DFT results

Calculations on an ordered monolayer of the aminosilane C8H21NSi (O-H* + R-SiMe2(NMe2) → O-SiMe2R* + HNMe2, R = butyl) on hydroxylated rutile SnO2(110), with 4.7 terminal OH and 4.7 bridging OH per nm² (grafting density 3.11 molecules/nm², 2 per simulation cell) with rev-vdW-DF2 (remark: sensitive to the slab's thickness) yield a count of tail torsion angles in the gauche state of 0 per cell, an average number of bonds to the surface of 1 per molecule and a mean Si_ads–O_surf bond length of 1.72 angstrom.